{"formula": "elementary step RuCl₂(CO)₃* ⟶ RuCl₂(CO)₂* + CO* on RuAl(100) (Al termination) precovered with 3.7 C₂H₅/nm²", "case": "supercell area of 1.07 nm²", "xc": "rev-vdW-DF2", "Ru-C distance in the transition state (breaking bond) [Å]": 2.66, "magnitude of the transition state's imaginary frequency (rigid slab) [cm-1]": 53, "net Bader charge on the adsorbate in the transition state [e]": -2.84, "zero-point correction to the forward barrier [eV]": -0.03}
{"formula": "cyclo-CH(SiH₃)CHCHCHCH adsorbed on the Si/Ti-terminated Ti₅Si₃(0001) surface", "xc": "r2SCAN+rVV10//rev-vdW-DF2", "remark": "the same calculation in rev-vdW-DF2 missed its lab check on binding energies; run without spin, with rev-vdW-DF2's change with spin added; the program warned about an electronic state; some starts fell apart, so it may be short-lived", "harmonic free energy of adsorption at 10 Pa (200 °C) [eV]": -1.47, "harmonic free energy of adsorption at 10 Pa (300 °C) [eV]": -1.19, "harmonic free energy of adsorption at 10 Pa (400 °C) [eV]": -0.91}
{"formula": "solid Cr(C₄H₆)(CO)₄ (C₄H₆ has SMILES C=CC=C)", "case": "molecular crystal, space group P-1, Z = 2 in the primitive cell", "xc": "rev-vdW-DF2", "remark": "this method missed its lab check on differences between like compounds; melting and decomposition are ignored; this method overstates metal-organics' vapor pressures, on average over tenfold; this functional's sublimation energies depend on the pseudopotentials", "log10 of the vapor pressure in Pa (-25 °C)": -1.2, "log10 of the vapor pressure in Pa (25 °C)": 1.6, "log10 of the vapor pressure in Pa (75 °C)": 3.6, "sublimation temperature at a vapor pressure of 1 Torr [K]": 309}
{"formula": "amorphous indium gallium zinc oxide with an atomic ratio of In:Ga:Zn = 1:3:2", "case": "Zn atom (with a share of the trapped electrons; neighbours O at 1.94, 1.98 and 2.09 Å; nearest metal In at 2.59 Å; 1.91 Å from the defect) at an O vacancy (charge 0; the missing O was bonded to 2 In, 1 Ga and 1 Zn; nearest metals In at 1.8 Å, Zn at 1.9 Å, In at 2.3 Å, Zn at 3.2 Å and Ga at 3.2 Å)", "xc": "LAK on r2SCAN geometries", "remark": "such values missed their lab check; a learned potential made the glass; includes a lasting rearrangement of the glass", "quadrupole coupling C_Q of ⁶⁷Zn [MHz]": 19.2, "field-gradient asymmetry η": 0.30}
{"formula": "low-cristobalite SiO₂(101) (single-silanol coverage: 4.9 nm⁻²)", "case": "band of the O-H stretch of OH bonded to Si (one mode per cell) at the reacting site before the step O-Ru(C5H5)(CO)2* + H2O → O-Ru(OH)(CO)2* + CpH (earlier: RuCpEt(CO)2 binds at O-H and loses Et as C2H6), 1.6 nm² surface cell", "xc": "rev-vdW-DF2", "mean length of the stretching bonds [Å]": 0.974}
{"formula": "Si(100)-(2×1), with one H on each dimer atom", "case": "C atom (in C7H9Mn; bonded to 2 H and 2 C) of the adsorbed product of the step Si-H* + Mn(EtCp)2 → Si-Mn(EtCp)* + EtCpH, coverage 0.85 per nm²", "xc": "r2SCAN ΔSCF on r2SCAN+rVV10 geometries", "remark": "not checked against measurements; the free molecule's spin state is unsure; the product may have lower forms", "core-level C 1s binding-energy shift (relative to C bonded to 4 H in gaseous CH4) [eV]": -0.81, "initial-state part of the C 1s shift (relative to C bonded to 4 H in gaseous CH4) [eV]": 1.37, "final-state (screening) part of the C 1s shift (relative to C bonded to 4 H in gaseous CH4) [eV]": -2.18}
{"formula": "fully strained Al₀.₂₅Ga₀.₇₅As epilayer on GaAs(001)", "case": "Ga atom (bonded to 4 As at 2.44 to 2.49 Å; 2.5 Å from the defect's centre; 6.3 Å into the Al0.25Ga0.75As from the interface) at interstitial H (charge -1; 4.8 Å into the Al0.25Ga0.75As from the interface) in a stack", "xc": "PBEsol ΔSCF on HSE06 geometries", "remark": "atoms' shifts narrowly missed their lab check; one small model of the interface; the alloy is an ordered stand-in", "core-level Ga 2p binding-energy shift (relative to the same atom without the defect) [eV]": -0.31, "initial-state part of the Ga 2p shift (relative to the same atom without the defect) [eV]": -0.34, "final-state (screening) part of the Ga 2p shift (relative to the same atom without the defect) [eV]": 0.03}
{"formula": "B1 lead selenide", "case": "Sn-for-Se substitution (Sn_Se)", "xc": "HSE", "remark": "a further charge may be stable; a lower state may be missing; this method missed its lab check", "lowest stable charge [e]": -2}
{"formula": "H₂O₂/F⁻-mediated oxidation of the Ge-Ge bond of Ge(GeH₃)₃-GeH₃ (cluster model for Ge) in water", "case": "3 extra explicit H2O, preassociated etchant at 1 mol/L, concerted oxidation", "xc": "ωB97M-V/SMD//B3LYP-D4", "remark": "this method missed its lab check; ωB97M-V's barriers for Ge and SiGe are far above those from measured etch rates", "Gibbs energy barrier at 25 °C (largest rise from the reactants or any minimum reached first) [kJ/mol]": 160.8, "log10 of the Eyring rate per bond in s⁻¹ (25 °C, 1 mol/L of preassociated etchant)": -15.4}
{"formula": "otherwise H-saturated Ge(001)(2×1)", "case": "reaction BCl2* + H* → BCl* + HCl(g) (elimination from an adsorbed fragment; the group's Cl leaves with the other site's H, and its B atom bonds to that site) at neighbouring atoms of two dimers in one row (Ge-BCl2 and Ge-H), 2.56 nm² supercell", "xc": "r2SCAN+rVV10", "Cl-H distance at the transition state (a bond that the reaction forms) [Å]": 1.62, "B-Ge distance at the transition state (a bond that the reaction forms) [Å]": 2.34, "B-Cl distance at the transition state (a bond that the reaction breaks) [Å]": 2.46, "Ge-H distance at the transition state (a bond that the reaction breaks) [Å]": 2.09, "lower bound on the transition state's imaginary frequency [cm-1]": 696}
{"formula": "amorphous Al₂O₃ on an amorphous SiO₂ substrate", "case": "interstitial H (charge +1; 2.3 Å into the amorphous SiO2 from the interface; nearest its centre are H at 0.0 Å, O at 1.0 Å and O at 2.0 Å) in a stack", "xc": "PBEsol on HSE06 geometries", "remark": "atoms' shifts narrowly missed their lab check; one small model of the interface; includes a wider rearrangement of the stack", "initial-state O 1s binding-energy shift caused by the defect (one atom 1.0 Å from the defect's centre) [eV]": 0.48, "initial-state O 1s binding-energy shift caused by the defect (one atom 2.0 Å from the defect's centre) [eV]": 0.78, "initial-state Si 2p binding-energy shift caused by the defect (one atom 2.2 Å from the defect's centre) [eV]": 0.45, "initial-state O 1s binding-energy shift caused by the defect (one atom 2.3 Å from the defect's centre) [eV]": 0.50, "initial-state Si 2p binding-energy shift caused by the defect (one atom 2.6 Å from the defect's centre) [eV]": 0.57, "initial-state Si 2p binding-energy shift caused by the defect (one atom 2.8 Å from the defect's centre) [eV]": 0.45}
{"formula": "clean (101) face of TiO₂ in the anatase structure", "case": "Si atom (in H2ISi; bonded to 2 H and I, and to O of the surface) of reacted SiH2I2 (split into H2ISi (on O and Ti) and I (on Ti)), surface coverage 0.86 nm⁻²", "xc": "HSE06 ΔSCF on r2SCAN+rVV10 geometries", "remark": "its lab check passed, but had no case like this; other products may be lower", "core-level Si 2p3/2 binding energy (from the vacuum level of the adsorbate-free surface, calibrated to one measured line) [eV]": 107.14}
{"formula": "uncovered (111) face of rhodium", "case": "C atom (bonded to 3 H and C; one of 3 alike) of intact adsorbed tBuNH2, surface coverage 1.01 nm⁻²", "xc": "r2SCAN ΔSCF on r2SCAN+rVV10 geometries", "remark": "its lab check passed, but had no case like this", "core-level C 1s binding energy (from the Fermi level, calibrated to one measured line) [eV]": 284.56}
{"formula": "LaAlO₃ glass", "case": "one He atom", "xc": "transition-state theory on r2SCAN+rVV10", "remark": "not checked against measurements; a learned potential made the glass; uncertain by an order of magnitude or more; a real film may be far more permeable; in some cells the top is approximate, as no saddle converged", "log10 of the permeability in mol/(m s Pa) (dilute gas, 25 °C, median over 5 cells)": -34.2, "log10 of the permeability in mol/(m s Pa) (dilute gas, 200 °C, median over 5 cells)": -26.5, "log10 of the permeability in mol/(m s Pa) (dilute gas, 400 °C, median over 5 cells)": -22.6}
{"formula": "macedonite (lead titanate)", "case": "Be-for-Ti substitution (Be_Ti)", "xc": "r²SCAN", "Bader charge of the Be atom (defect charge 0) [e]": 1.76, "Bader charge of the Be atom (defect charge -2) [e]": 1.76}
{"formula": "sinoite (disilicon dinitride oxide)", "case": "Cr-for-Si substitution (Cr_Si), charge -2, spin 2, about C1 symmetry, nucleus: Si with 1 O at 1.65 Å and 3 N at 1.65 to 1.76 Å, 3.03 Å from the atom with the most spin", "xc": "DD-PBE0 on HSE06 geometries", "remark": "the isotropic part lacks core polarization", "isotropic ²⁹Si hyperfine coupling a [MHz]": -5.14, "axial ²⁹Si hyperfine coupling b (A∥ = a + 2b) [MHz]": -0.49}
{"formula": "a-In-Ga-O (cation ratio In:Ga = 2:1)", "case": "O atom (bonded to 3 In and 1 Ga at 1.89 to 2.32 Å), pristine, quenched model 3", "xc": "r2SCAN with semicore states", "remark": "such values missed their lab check; a learned potential made the glass", "quadrupole coupling C_Q of ¹⁷O [MHz]": 2.53}
{"formula": "metathesis reaction TaH(CH₃)₂Cl₂ + BH₃ → TaH₂(CH₃)Cl₂ + BH₂CH₃ in the gas phase", "xc": "ωB97X-D3(BJ)", "reaction entropy at 298 K and 1 bar [J/(mol K)]": 21.6, "zero-point contribution to the reaction enthalpy [kJ/mol]": 4.1}
{"formula": "boron nitride", "case": "knocked-on nitrogen atom, hexagonal BN structure, bonded to 3 B, 192-atom cell at 0 K, at r2SCAN+rVV10's lattice, kicked about 3° off [-1010], 3° from pointing at a bonded neighbour, on a line that passes 0.1 Å from the B atom 1.4 Å ahead", "xc": "r2SCAN molecular dynamics", "remark": "not checked against measurements", "threshold displacement energy (for any lasting damage) [eV]": 84.8, "threshold displacement energy (for a Frenkel pair, not necessarily of the struck atom) [eV]": 84.8}
{"formula": "the gas-phase dissociative electron attachment e⁻ + Cu(nacnac)(PF3) → Cu(PF3)⁻ + nacnac", "case": "nacnac: N,N'-dimethyl-2,4-pentanediiminato", "xc": "ωB97M-V//ωB97X-D3(BJ)", "remark": "not checked against measurements", "thermochemical threshold energy at 0 K [eV]": 3.15}
{"formula": "(Mg, Sb) co-doped rutile TiO₂ with 4 Mg and 8 Sb on Ti sites in 12 formula units", "case": "zero-stress geometry in P42/mnm, lowest-energy atomic arrangement found, directions of the perfect rutile cell, taking a ≤ b", "xc": "DFT-LDA", "remark": "the same calculation in PBEsol on the r2SCAN+rVV10 structure missed its lab check", "optical permittivity along a": 4.06, "optical permittivity along b": 4.06, "optical permittivity along c": 4.38}
{"formula": "gaseous Fe(CO)3(thf)", "case": "name: tricarbonyl(tetrahydrofuran)iron", "xc": "G0W0@ωB97X-D3(BJ)//ωB97X-D3(BJ)", "remark": "not checked against measurements", "binding energy of occupied level 19 (counted from the highest, with levels of like energy grouped) [eV]": 16.7, "binding energy of occupied level 20 (counted from the highest, with levels of like energy grouped) [eV]": 17.9, "binding energy of occupied level 21 (counted from the highest, with levels of like energy grouped) [eV]": 17.9, "binding energy of occupied level 22 (counted from the highest, with levels of like energy grouped) [eV]": 18.1, "binding energy of occupied level 23 (counted from the highest, with levels of like energy grouped) [eV]": 18.4, "binding energy of occupied level 24 (counted from the highest, with levels of like energy grouped) [eV]": 20.7}
{"formula": "rutile TiO2 with 1 In for Ti and 1 P for Ti in 16 formula units", "case": "lowest arrangement found, stress-free, space group Cm, the ideal rutile cell's axes a ≤ b", "xc": "GGA-PBEsol", "remark": "the same calculation in r2SCAN+rVV10 missed its lab check; the cell is polar, so this may be a frozen ferroelectric's response; undoped rutile TiO2 comes out much too soft", "soft-mode frequency along a [cm-1]": 67, "soft-mode frequency along b [cm-1]": 67, "soft-mode frequency along c [cm-1]": 89, "soft-mode share of the ionic permittivity along a": 0.18, "soft-mode share of the ionic permittivity along b": 0.18, "soft-mode share of the ionic permittivity along c": 0.14}
{"formula": "polar orthorhombic (Pca21) ZrO₂", "case": "(101) film, ε_biax = 0%, homogeneous ferroelectric switching, layer-swapping path (polar to spacer, spacer to polar)", "xc": "r2SCAN+rVV10", "remark": "not checked against measurements; another path to the same state is lower", "switching barrier [meV per formula unit]": 75.8}
{"formula": "amorphous indium gallium zinc oxide with an atomic ratio of In:Ga:Zn = 2:3:1", "case": "Ga atom (bonded to 4 O at 1.83 to 1.93 Å) (the higher in coupling of 2 such), pristine, quenched model 4", "xc": "LAK on r2SCAN geometries", "remark": "such values missed their lab check; a learned potential made the glass", "quadrupole coupling C_Q of ⁷¹Ga [MHz]": 17.0}
{"formula": "the transition state of the gas-phase protolysis WO2Cl2 + CH3CH(CH3)OH → WO2(CH3CH(CH3)O)Cl + HCl", "case": "singlet path", "xc": "ωB97X-D3(BJ)", "magnitude of the imaginary frequency [cm-1]": 670, "total Hirshfeld charge on the first reactant's atoms [e]": -0.14}
{"formula": "Al on Ga's site with added F near the interface of amorphous HfO2 on amorphous InGaZnO4", "case": "1.0 Å into the amorphous InGaZnO4 from interface 1", "xc": "HSE", "remark": "one site in one model; the passivant doesn't stay bonded at the defect; includes a wider rearrangement of the stack; not checked against measurements", "binding energy (positive if bound) relative to interstitial F 5.0 Å into the amorphous InGaZnO4 (Fermi level at the VBM of amorphous InGaZnO4) [eV]": 3.75, "binding energy (positive if bound) relative to interstitial F 5.0 Å into the amorphous InGaZnO4 (Fermi level at mid-gap of amorphous InGaZnO4) [eV]": 1.13}
{"formula": "one O₂ molecule on free-standing trigonal-prismatic (1H) monolayer MoS₂ with a single-ring pore of three Mo and three S columns", "case": "dissociated and chemically bound to the sheet", "xc": "RPBE-D3(0) on r2SCAN+rVV10 geometries", "remark": "one such state, which may not be the lowest", "net spin moment [μB]": 2}
{"formula": "rutile germanium dioxide", "case": "Ga-for-Ge substitution complexed with an O vacancy (Ga_Ge–V_O), in the q = -1 charge state", "xc": "r²SCAN", "remark": "the vacancy's electrons may be shared out unevenly", "Bader charge of O (mean over 4 atoms 2.1 Å from the defect's centre) [e]": -1.30, "Bader charge of Ge (mean over 2 atoms 2.5 Å from the defect's centre) [e]": 1.97, "Bader charge of O (one atom 2.9 Å from the defect's centre) [e]": -1.30, "Bader charge of Ge (mean over 2 atoms 3.0 Å from the defect's centre) [e]": 2.58, "Bader charge of O (one atom 3.0 Å from the defect's centre) [e]": -1.28, "Bader charge of O (mean over 4 atoms 3.3 Å from the defect's centre) [e]": -1.29}
{"formula": "amorphous Ga-Zn oxide (Ga:Zn = 1:2)", "case": "11 O atoms (those within 4 Å of the defect) at an O vacancy holding one H (charge +1; as H on metal; the missing O was bonded to 4 Zn; nearest metals Zn at 1.7 Å, Zn at 1.9 Å, Zn at 2.1 Å, Zn at 2.4 Å and Zn at 3.4 Å)", "xc": "r²SCAN", "remark": "not checked against measurements; a learned potential made the glass; without the cell's charged background, about 0.2 eV higher per unit of positive charge", "mean initial-state O 1s binding-energy shift (relative to the same atoms without the defect) [eV]": 0.11}
{"formula": "4H-SiC (space group P6₃mc) in which V replaces 2.78% of the C atoms (1.3×10²¹ cm⁻³)", "case": "periodic dopant array (neutral), hexagonal site, first shell 4 Si, lattice not relaxed for doping (undoped r2SCAN), Cs point group at the site, without SOC", "xc": "LAK on r2SCAN geometries", "remark": "not checked against measurements; another form is close in energy, and other methods may prefer it", "dopant scattering potential for electrons (rms matrix element times cell volume, between states 0.79 Å⁻¹ apart and 0.40 eV from the band edge) [eV Å³]": 120}
{"formula": "vacant O site near the amorphous Al₂O₃/monolayer WSe₂ interface", "case": "5.8 Å into the amorphous Al2O3 from interface 1, total charge +1, reaction: H in the O vacancy → the vacancy + H on a nearby anion", "xc": "r2SCAN+rVV10", "remark": "one path at one site in one model; only H's modes are counted; not checked against measurements", "zero-point correction to the forward barrier (with hydrogen) [eV]": -0.060, "zero-point correction to the forward barrier (with deuterium) [eV]": -0.042, "zero-point correction to the reverse barrier (with hydrogen) [eV]": -0.124, "zero-point correction to the reverse barrier (with deuterium) [eV]": -0.087, "zero-point correction to the reaction energy (with hydrogen) [eV]": 0.064, "zero-point correction to the reaction energy (with deuterium) [eV]": 0.045}